## Co2 Sc5 Sn1 in I4/mcm, no. 140
r2SCAN meta-GGA results
ΔHf: -0.33 eV per atom

## Ba2 Ca5 Sr4 in C2/m, no. 12
r2SCAN meta-GGA results
ΔHf: 0.06 eV per atom

## Al1 Ba1 F6 Li1 in P2_1/c, no. 14
r2SCAN meta-GGA results
ΔHf: -3.88 eV per atom

## Br2 P1 Pt1 in Cm, no. 8
r²SCAN+rVV10 results
ΔHf: -0.46 eV per atom

## Ca1 Cl6 Fe1 Na2 in P1, no. 1
r²SCAN+U results
ΔHf: -1.99 eV per atom

## SnNb2F11 in Ibam
r2SCAN meta-GGA results
ΔHf: -3.08 eV per atom

## B4 Eu4 F2 O11 in C2/c, no. 15
r2SCAN meta-GGA results
ΔHf: -3.09 eV per atom

## Ce3 N6 Th1 Y2 in C2/m, no. 12
r2SCAN meta-GGA results
ΔHf: -1.79 eV per atom

## HgInNpI6 in P312
r²SCAN+U results
ΔHf: -0.86 eV per atom

## Au1 I2 K3 in Immm, no. 71
r²SCAN+rVV10 results
ΔHf: -1.17 eV per atom

## Ga3 Ir1 La2 in Fmmm, no. 69
r2SCAN meta-GGA results
ΔHf: -0.77 eV per atom

## Hf5 S8 in C2/m, no. 12
r2SCAN meta-GGA results
ΔHf: -1.75 eV per atom

## magnesium telluride in P6_3/mmc, no. 194
r²SCAN+rVV10 results
ΔHf: -1.00 eV per atom
expt.: MgTe (wurtzite, P63mc): formation enthalpy = -209.3 kJ/mol (298 K)

## C5H8BrIN2OS in P-1, no. 2
r²SCAN+rVV10 results
ΔHf: -0.26 eV per atom

## Nb8 Rh1 Ta2 in C2/m, no. 12
r2SCAN meta-GGA results
ΔHf: -0.10 eV per atom

## Ca3 Ge2 Si2 in C2/m, no. 12
r2SCAN meta-GGA results
ΔHf: -0.58 eV per atom

## Ta2NbMn in P4/mmm
r2SCAN meta-GGA results
ΔHf: 0.00 eV per atom

## indium orthovanadate in Pnc2, no. 30
r2SCAN meta-GGA results
ΔHf: -2.22 eV per atom

## Fe3 Pt12 V1 in P4/mmm, no. 123
r2SCAN meta-GGA results
ΔHf: -0.36 eV per atom

## HoErGeBr2 in P3m1
r²SCAN+rVV10 results
ΔHf: -1.68 eV per atom

## K3 Nd2 Se6 Tm1 in C2/m, no. 12
r²SCAN+rVV10 results
ΔHf: -2.03 eV per atom

## Au1 Ga4 La5 in P4/mmm, no. 123
r2SCAN meta-GGA results
ΔHf: -0.66 eV per atom

## PdH in Fm-3m
r2SCAN meta-GGA results
ΔHf: -0.06 eV per atom

## Cl6 Na1 Tl1 U1 in P-31c, no. 163
r²SCAN+U results
ΔHf: -1.91 eV per atom